Computed values

Within r²SCAN+rVV10, LuSCl (#59) is found to have an average atomic basin volume of lutetium from Bader analysis of 13.6 Å^3, an average atomic basin volume of sulfur from Bader analysis of 29.6 Å^3 and an average atomic basin volume of chlorine from Bader analysis of 31.9 Å^3.
Ag5ZnGa6 (C2/m) was studied in DFT (r2SCAN), where its EFG Vzz (Zn) equals -3.10 ×10²¹ V/m², its asymmetry parameter η of the Zn EFG tensor equals 0.39, its magnitude of e²qQ/h at the Zn site equals 9.13 MHz and its frequency of the uppermost Zn NQR line equals 2.66 MHz.
Within DFT (r2SCAN), fassinaite (Pb2(CO3)(S2O3)) is found to have an effective mass of electrons of 0.82 mₑ.
Within r²SCAN+rVV10, C4H4KN3O5 (P21/c) is found to have a per-atom electron population of the occupied K(3p) states of 6.0, a DOS-weighted average of E − E_VBM over occupied K 3p states of -10.36 eV, a per-atom electron population of the occupied C(2p) states of 2.3, a DOS-weighted average of E − E_VBM over occupied C 2p states of -5.52 eV, a per-atom electron population of the occupied O(2p) states of 4.8 and a DOS-weighted average of E − E_VBM over occupied O 2p states of -2.68 eV.
Ba3Ga2Al3 (#63) was studied in DFT (r2SCAN), where its Drude plasma energy ħΩ_p equals 2.40 eV, its rms electron group velocity at EF equals 3.91 ×10⁵ m/s, its ρλ equals 35.5 ×10⁻¹⁶ Ω m², its minimum plasma energy ħω_p equals 1.60 eV, its largest principal value of ωp equals 3.22 eV and its product of bulk resistivity and mean free path (ρ0λ) along the optimal axis equals 20.8 ×10⁻¹⁶ Ω m².
SrAg2InAl (#44) was studied in DFT (r2SCAN), where its bulk modulus equals 56 GPa.
Ni2Rh6Pd (#12) was studied in DFT (r2SCAN), where its E_form equals 0.06 eV per atom.
Within DFT (r2SCAN), ZnB2O4 (C2/c) is found to have an electron effective mass along a of 0.40 mₑ, an electron effective mass me* along the b direction of 0.52 mₑ and an out-of-plane (⊥ ab) electron effective mass m* of 1.2 mₑ.
Within DFT (r2SCAN), ScCoP (Pnma) is found to have a V/N of 13.7 Å³ per atom.
Within DFT (r2SCAN), TaNb4Sb4 (#87) is found to have an ε2 at 3 eV excluding the intraband (Drude) term of 16 and an ε2 at 5 eV excluding the intraband (Drude) term of 12.
AuZn (P2/m) was studied in DFT (r2SCAN), where its average partial charge on gold by Bader partitioning equals -0.62 e and its average partial charge on zinc by Bader partitioning equals 0.62 e.
Within DFT (r2SCAN), Y2Pt2Ag (P4/mbm) is found to have an ε2 at 3 eV excluding the intraband (Drude) term of 12 and an ε2 at 5 eV excluding the intraband (Drude) term of 6.6.